Computed values

With rigid-ion Morse (force field), we obtain for BaCaZrTiO6 [F-43m] a highest Gamma-point phonon wavenumber of the calculated cell of 919.1 cm^-1.

With DFT (PBE), we obtain for the (100) facet of Ga2AlAsSb2 [Imm2] (4.3 Å thick layer) a conduction band minimum below the vacuum level of 4.09 eV.

With SevenNet-l3i5 (machine-learned potential), we obtain for Au2AgPd5In2 [Pm] an enthalpy of formation of -0.18 eV/atom.

With DFT (r2SCAN), we obtain for the (110) facet of PtNiSi2 [P4mm] (4.6 Å thick layer) a work function φ of 4.97 eV.

With DFT (PBE), we obtain for GaAl2As3 [P3m1] (remark: doubtful: it includes the strain energy of another functional's geometry) an enthalpy of formation of -0.43 eV/atom.

Calculations on Al-site Si in In2AlAs3 [I-4m2] (substitution level 1/5) with DFT (PBE) yield a computed electronic gap between occupied and empty levels of 0.000 eV.

With DFT (PBEsol), we obtain for N-site O in ScIn3N4 [P-43m] (substitution level 1/16) a unit cell dimension a of 4.962 Å, an average distance from the dopant site to its 4 nearest neighbors of 2.207 Å and a ΔV/V (per-atom volumes) of 0.645 %.

Calculations on LuBiV2O8 [I-4] with DFT (r2SCAN) (remark: doubtful) yield an orientationally averaged effective hole mass (harmonic average) of 1.573 mₑ.

With DFT (PBE), we obtain for WMo2Ni2 [C2/m] an enthalpy of formation of 0.08 eV/atom.

With DFT (r2SCAN), we obtain for RuAs [Pnma] an atomic volume of 15.2 Å3/atom.

Calculations on Ti4NbReIr2 [R-3m] with DFT (LDA) yield an electronic density of states near the Fermi level (within about 0.4 eV) of 0.651 states/eV per atom.

With optB88-vdW, we obtain for the (010) facet of MnP-type PdGe [Pnma] (5.3 Å thick layer) an electronic density of states near the Fermi level (within about 0.4 eV) of 0.432 states/eV per atom.

With DFT (LDA), we obtain for Mg2CdZnO4 [P3m1] an electron effective mass m* of 0.24 mₑ.

With DFT (LDA), we obtain for the (10-10) surface of 6H-ZnS [P63mc] (10.8 Å film) a specific surface energy of 1.02 J m⁻².

Calculations on the (11-20) facet of Al2PAs [P3m1] (5.9 Å thick layer) with DFT (LDA) (remark: doubtful: it includes the strain energy of another functional's geometry) yield a specific surface energy of 0.96 J m⁻².

With HSE06@PBE, we obtain for the (11-20) facet of Li2HCl [R-3m] (5.0 Å thick layer) a conduction band minimum below the vacuum level of 1.48 eV.

Calculations on the (110) facet of Li2AuSn [F-43m] (4.6 Å thick layer) with DFT (PBEsol) yield an average nearest-neighbor distance of 2.685 Å, a film thickness t from the outermost nuclear positions of 2.706 Å and a shortest nearest-neighbor distance of 2.654 Å.

With optB88-vdW, we obtain for the (010) surface of YScInN3 [Imm2] (9.4 Å film) a VBM depth below vacuum of 4.15 eV.

Calculations on a neutral Si vacancy in ZnSiO3 [R32] (40-atom cell, from the pure elements) with DFT (PBEsol) yield an E_f of 11.28 eV.

With DFT (PBE), we obtain for the (010) facet of SiGeO4 [Cmmm] (15.5 Å thick layer) a conduction band minimum below the vacuum level of 5.64 eV.

With MACE-MPA-0 (machine-learned potential), we obtain for NaGaSSe [P3m1] an atomic volume of 20.5 Å3/atom.

With DFT (PBE), we obtain for the (100) surface of RuSe2 [Pnnm] (9.8 Å film) an average nearest-neighbor distance of 2.412 Å, a film thickness t from the outermost nuclear positions of 9.324 Å and a shortest nearest-neighbor distance of 2.353 Å.

Calculations on an ultrathin sheet of Hf3S4Se2 [Cm] (1-layer-thick film) with DFT (LDA) yield a conduction band minimum below the vacuum level of 5.35 eV.

With DFT (PBE), we obtain for the (010) surface of CaC2-II [C2/c] (8.2 Å film) a VBM depth below vacuum of 5.31 eV.